Compound  Space group  System  Functional  Result
intermetallic CrPt2In  P4/mmm  -  optB88-vdW  maximum spin magnetic moment on a single atom 3.527 μ_B
KCdCrBr6 (potassium cadmium chromium bromide)  P312  +1% biaxial (0001) strain at constant perpendicular cell length  LDA  maximum spin magnetic moment on a single atom 2.745 μ_B
CdMoF6 (cadmium molybdenum fluoride)  R-3  -  r2SCAN  maximum spin magnetic moment on a single atom 1.282 μ_B
Cr2AuSe4 (chromium gold selenide)  Fd-3m  moments at tetrahedral angles  LDA  maximum spin magnetic moment on a single atom 2.646 μ_B; E − E(FM start) 112.9 meV per Cr atom